1. InS₄Sn₂ in No. 11: r2SCAN+rVV10 formation energy from the elements -0.57 eV per atom